r2SCAN+rVV10 predicts that the band of the antisymmetric Si-Cl stretch of Cl bonded to Si (one mode per cell) at the reacting site after the step SiCl2(g) → SiCl2* (at the two atoms of one dimer (bare Si and bare Si)) on clean Si(001)-2×1 (2.4 nm² cell) (remark: the product may have lower forms) has a harmonic vibrational frequency of 573 cm-1.
PBEsol at r2SCAN's lattice predicts that the C-P pair (CSi–PSi) in α-quartz silica in P3221, trigonal (charge +1, C1 symmetry, local vibrational mode: the highest of 4) (remark: its lab check passed, but had no case like this) has a harmonic frequency of 1514 cm-1.